Simulation summary

| crystal | symmetry | theory | volume [Å³ per atom] |
|---|---|---|---|
| In2Ga3AlP2As4 | No. 1 | HSE06 | 23.7 |